First-principles data

gallium(III) nitride (GaN), magnesium substituting for gallium paired with zinc substituting for gallium (Mg_{Ga}–Zn_{Ga}), charge 0, spin 1, about Cs symmetry, nucleus: Ga with 4 N at 1.92 to 1.95 Å, 1.92 Å from the atom with the most spin, mean of 2 alike / HSE06 hybrid DFT (remark: probably depends on the cell's size) / e²qQ/h for ⁶⁹Ga: 4.75 MHz / quadrupole asymmetry parameter: 0.89 / net unpaired spin inside the atomic Voronoi polyhedron: -0.007 electrons / local s-channel spin population (PAW-sphere projection): -0.006 electrons / p-orbital spin population in the atom's PAW sphere: -0.011 electrons / Nd↑ − Nd↓ in the atom's PAW sphere: 0.010 electrons